crystal, functional, remark, result
Ti on W's site beside O on Se's site in free-standing monolayer 2H-WSe2, r2SCAN+rVV10, not checked against measurements, "formation energy when neutral (from hcp Ti, O2 gas, bcc W and solid Se) -2.99 eV"
W-substitutional Pb in freestanding ML 2H-WS2, hybrid DFT (HSE06), "the same atoms are lower as another defect; a lower bound, as the guest's own compounds aren't counted; not checked against measurements", formation energy at q = 0 under tungsten-rich conditions with face-centered cubic lead as the Pb source 7.41 eV; formation energy at q = 0 under sulfur-rich conditions with face-centered cubic lead as the Pb source 4.66 eV
adatom of Au on free-standing monolayer MoS2 (2H) under 2% biaxial compression, hybrid DFT (HSE06), not checked against measurements, neutral-state formation energy with face-centred cubic gold as the reference phase 2.49 eV
Te-substitutional Co in freestanding ML 2H-MoTe2, r2SCAN+rVV10, "a lower bound, as the guest's own compounds aren't counted; not checked against measurements", "neutral defect formation energy under Mo-rich conditions, with μ_Co referenced to hcp Co 2.92 eV; neutral defect formation energy under Te-rich conditions, with μ_Co referenced to hcp Co 3.25 eV"
P substituting for S in free-standing monolayer GaS, r2SCAN+rVV10, not checked against measurements, formation energy when neutral (from black P and α-S) 2.09 eV
O_B–V_N complex in free-standing monolayer h-BN, r2SCAN+rVV10, the same atoms are lower as another defect; not checked against measurements, "formation energy when neutral (from O2 gas, α-B and N2 gas) 9.53 eV"
CH at the S site of a free-standing CdI2-type (1T) HfS2 monolayer, rev-vdW-DF2, "depends on the cell's size; a carrier spreads over the cell; a lower bound, as the guest's own compounds aren't counted; not checked against measurements", "formation energy of the neutral defect under Hf-rich conditions, with C from graphite and H from H2 gas 1.27 eV; formation energy of the neutral defect under S-rich conditions, with C from graphite and H from H2 gas 3.63 eV"
B substituting for Se in free-standing monolayer InSe, hybrid DFT (HSE06), "a lower bound, as the guest's own compounds aren't counted; not checked against measurements", "neutral-state formation energy at In-rich chemical potentials, with alpha-phase boron as the B source 3.44 eV; neutral-state formation energy at Se-rich chemical potentials, with alpha-phase boron as the B source 4.73 eV"
Fe_i (intralayer) in free-standing monolayer 1T-SnS2, r2SCAN+rVV10, the same atoms are lower as another defect; not checked against measurements, neutral defect formation energy referenced to bcc Fe 1.68 eV
Te on Se's site in free-standing monolayer 2H-MoSe2, hybrid DFT (HSE06), not checked against measurements, E_f (q = 0) vs. solid Te and solid Se 0.71 eV
Zr-site Cr in free-standing 1T-ZrSe2 single layer, hybrid DFT (HSE06), depends on the cell's size; a hybrid suits the metal reservoir poorly; not checked against measurements, formation energy when neutral (from bcc Cr and hcp Zr) 3.19 eV